Calculated properties

Crystal; Symmetry; Case; Functional; Surface energy [J/m2]
RbBaYWO6(210); P42/mmc, #131; -; r²SCAN; 1.09
MgPd4Al3; I4/mmm; (101) surface; r²SCAN; 1.48